First-principles data

Task: estimate the r2SCAN result for an In atom (neighbours O at 2.17, 2.19, 2.21, 2.29, 2.29 and 2.34 Å; nearest metal Ga at 3.18 Å; 2.3 Å from the defect) at an O vacancy holding one H (charge 0; as H on metal; the missing O was bonded to 1 In, 2 Ga and 1 Zn; nearest metals Ga at 1.8 Å, Zn at 2.1 Å, In at 2.3 Å, Ga at 2.5 Å and Ga at 3.5 Å) in amorphous oxide with a metal composition of In:Ga:Zn = 1:4:1 (remark: not checked against measurements; a learned potential made the glass; it may ionize in a larger cell; this method's Ga and In couplings were 30 to 70% too small in two measured radicals; the isotropic part lacks core polarization; this form is never the stable one in HSE06).
Answer: isotropic ¹¹⁵In hyperfine coupling 284 MHz, principal ¹¹⁵In hyperfine value (smallest in size) 282 MHz, principal ¹¹⁵In hyperfine value (middle in size) 282 MHz and principal ¹¹⁵In hyperfine value (largest in size) 287 MHz

Q: What does r²SCAN+rVV10 give for the V-on-Mo substitutional defect in freestanding 1L-MoS2 (2H, biaxial strain ε = +2%)?
A: The most stable charge with Fermi level in mid gap is -1 e.

Q: What does HSE06 + Boltzmann transport with a constant mean free path give for B19 MoIr (structure optimized with r2SCAN, axes chosen so that c > a > b) (remark: not checked against measurements)?
A: The transverse orbital magnetoresistance Δρ/ρ (averaged over three axes, with field times mean free path at 100 T nm) is 0.85 %, the transverse orbital magnetoresistance Δρ/ρ (averaged over three axes, with field times mean free path at 1000 T nm) is 19 %, the longitudinal orbital magnetoresistance Δρ/ρ (averaged over three axes, with field times mean free path at 100 T nm) is 0.20 % and the longitudinal orbital magnetoresistance Δρ/ρ (averaged over three axes, with field times mean free path at 1000 T nm) is 4.4 %.

Q: What does LAK on r²SCAN geometries give for an O atom (bonded to 1 Ga and 3 Zn; 3.72 Å from the defect) at interstitial H (charge +1; as a hydroxyl; nearest metals Zn at 2.4 Å, In at 2.6 Å, In at 2.7 Å, In at 2.8 Å and In at 2.8 Å) in amorphous InGaZnO4 generated with a cooling rate of 3 K/ps (remark: such values missed their lab check; a learned potential made the glass)?
A: The quadrupole coupling C_Q of ¹⁷O is 3.10 MHz.

Q: What does PBE0-D3(BJ)//ωB97X-D3(BJ) give for the gas-phase dissociative electron attachment e⁻ + Hmmp → CH3OCHC(CH3)2OH⁻ + H (parent molecule: 1-methoxy-2-methyl-2-propanol) (remark: not checked against measurements)?
A: The thermochemical threshold energy at 0 K is 3.73 eV.

Task: estimate the r²SCAN-D4//ωB97X-D3(BJ) result for the gas-phase dissociative electron attachment e⁻ + InMe3 → InMe2 + CH3⁻ (remark: not checked against measurements).
Answer: thermochemical threshold energy at 0 K 2.55 eV

Task: estimate the HSE06 (partly with r²SCAN force constants) + T-matrix and Boltzmann transport result for a Ga-for-Sn substitution (Ga(Sn)) in rutile tin dioxide (q = -1, defect density 1×10²⁰ cm⁻³, without phonon-carrier scattering, orientational average) (remark: the same calculation in r2SCAN missed its lab check on dopants that give free carriers; the defect's scattering is probably a little low).
Answer: lattice thermal conductivity at 200 K 71.0 W/(m K), lattice thermal conductivity at 400 K 31.6 W/(m K) and lattice thermal conductivity at 600 K 20.2 W/(m K)

Q: What does HSE06 give for Mg on Si's site in 4H-SiC in P63mc (4H polytype, quasi-cubic (k) Si site, charge -2)?
A: The distance from Mg to C (the 3 nearest C) is 2.06 Å, the stretching force constant between Mg and C (the 3 nearest C) is 7.9 eV/Å², the distance from Mg to C (the 4th nearest C) is 2.08 Å and the stretching force constant between Mg and C (the 4th nearest C) is 7.0 eV/Å².

Q: What does transition-state theory on rev-vdW-DF2//r²SCAN+rVV10 give for (cyclopentadienyl)tris(dimethylamido)hafnium adsorbed on a full inhibitor layer of 1,2,4-triazole (bound by triazole + OH* → C2H2N3* + H2O; 3.4 per nm²) on a-SiO2 with an OH site density of 4.1 sites/nm² (1.45 nm² periodic slab, gas held at 10 Pa) (remark: not checked against measurements; one patch of a glass that a learned potential made; the slab has a lower form; with estimated vibrations)?
A: The log10 of the equilibrium fractional coverage by the intact molecule, ignoring reactions (250 °C) is -8.6.

Q: What does PBE0-D3(BJ)//ωB97X-D3(BJ) give for the gas-phase oxidative addition PtCl2(CO) + CH3CH2I → Pt(C2H5)Cl2I(CO) (remark: the same calculation in ωB97M-V missed its lab check on activation energies; backside and radical paths weren't searched)?
A: The activation enthalpy at 298 K (from separated reactants, singlet path) is -0.5 kJ/mol.

Q: What does HSE06 give for the As–O complex (As(C)–O(C)) in cubic diamond (carbon) (most stable geometry for each charge state)?
A: The relaxation volume (charge +1, Fermi level at the valence band top) is 12.2 Å³, the relaxation volume (charge +1, Fermi level at the conduction band bottom) is 13.1 Å³, the slope of the formation energy with tensile biaxial strain in the (001) plane (charge +1, Fermi level at the valence band top, minimum over orientations) is -794 meV/%, the slope of the formation energy with tensile biaxial strain in the (001) plane (charge +1, Fermi level at the valence band top, maximum over orientations) is -303 meV/%, the slope of the formation energy with tensile strain under uniaxial stress along [110] (charge +1, Fermi level at the valence band top, minimum over orientations) is -486 meV/% and the slope of the formation energy with tensile strain under uniaxial stress along [110] (charge +1, Fermi level at the valence band top, maximum over orientations) is -37 meV/%.

Q: What does rev-vdW-DF2 give for CH2NHCHC* → CHNHCHC* + H* on Ni(111) (remark: this method missed its lab check)?
A: The activation barrier from the adsorbed reactant is 0.44 eV.